First-principles data

formula & case & method & ΔS‡ (298 K, 1 bar, singlet path, vs. separated reactants) [J/(mol K)] & vibrational zero-point component of Δ‡H on the singlet PES referenced to the separated reactants [kJ/mol] \\
\hline
reaction Zn(CH$_{3}$)$_{2}$(g) + SiH$_{3}$N(CH$_{3}$)$_{2}$(g) → Zn(N(CH$_{3}$)$_{2}$)(CH$_{3}$)(g) + SiH$_{3}$CH$_{3}$(g) (ligand exchange) & - & ωB97X-D3(BJ) & -182.9 & 7.1 \\
gas-phase reaction Al(CH3CH(CH3)O)(CH3)2 + SiH(OSiH3)3 → AlH(CH3CH(CH3)O)(CH3) + Si(CH3)(OSiH3)3 & second reactant: a molecular model of a hydride; surface modeled: silica & ωB97X-D3(BJ) & -241.7 & 10.3 \\